Computed values

We ran HSE06 on Ta on Si's site in beta-Si3N4 (P63/m) (charge 0, spin 1/2, about Cs symmetry, nucleus: Ta with 5 N at 1.94 to 2.73 Å, part of the defect and with the most spin) (remark: transition-metal guests' couplings missed their lab check; much of the isotropic part may be the PAW potential's error; the PAW potential made test molecules' isotropic parts too large; the orbital term is left out, and may be large; the isotropic part lacks core polarization; in a test radical the isotropic part was over 25% off the all-electron value) and found that its Fermi contact term of the ¹⁸¹Ta hyperfine coupling is -248 MHz.
When a Ta dopant on a Hf site in monoclinic HfO2 (charge 0, spin 1/2, about C1 symmetry, nucleus: Ta with 7 O at 2.01 to 2.22 Å, part of the defect and with the most spin) is calculated with HSE06 (remark: transition-metal guests' couplings missed their lab check; much of the isotropic part may be the PAW potential's error; the PAW potential made test molecules' isotropic parts too large; the orbital term is left out, and may be large; the isotropic part lacks core polarization; in a test radical the isotropic part was over 25% off the all-electron value), the Fermi contact term of the ¹⁸¹Ta hyperfine coupling is -469 MHz.
We ran PBEsol on HSE06 geometries on an interstitial Ta atom in 4H-SiC (4H polytype, charge 0, spin 1/2, about C3v symmetry, nucleus: Ta with 6 C at 2.19 to 2.36 Å and 6 Si at 2.25 to 2.48 Å, part of the defect and with the most spin) (remark: transition-metal guests' couplings missed their lab check; much of the isotropic part may be the PAW potential's error; the PAW potential made test molecules' isotropic parts too large; the orbital term is left out, and may be large; the isotropic part lacks core polarization) and found that its Fermi contact term of the ¹⁸¹Ta hyperfine coupling is -103 MHz.